{"formula": "regular Si-Si bond with added 2 F near the interface of SiO2 on relaxed Si0.5Ge0.5(001)", "case": "0.7 Å into the Si0.5Ge0.5 from interface 2", "xc": "HSE", "remark": "one site in one model; shallow levels aren't counted", "sole stable charge state within the Si₀.₅Ge₀.₅ band gap [e]": 0.00}